First-principles data

one excess H₂O, molecular or hydrolysed into two hydroxyls, in a-GaZnO (Ga:Zn = 5:1), at a site beside a void where it rests at charge 0 as a whole molecule, with O bonded to Ga at 2.14 Å by HISS (remark: a learned potential made the glass; not checked against measurements, and a related check on crystals missed; one site in one model) -> energy as two hydroxyls less that as the whole molecule -0.12 eV